DFT results

Compound & System & Method & Remark & ²⁵Mg nuclear quadrupole coupling constant [MHz] & EFG asymmetry parameter η & net unpaired spin inside the atomic Voronoi polyhedron [electrons] & Site-projected net spin of s character (PAW sphere) [electrons] & N$_{p}$↑ − N$_{p}$↓ in the atom's PAW sphere [electrons] \\
\hline
B1 MgO & Ga–Ga complex (Ga$_{Mg}$–Ga$_{Mg}$), charge -1, spin 1/2, about C2h symmetry, nucleus: Mg with 6 O at 2.01 to 2.12 Å, 4.45 Å from the atom with the most spin, mean of 2 alike & HSE06 & this charge is never the stable one & -5.43 & 0.17 & 0.004 & 0.001 & 0.001 \\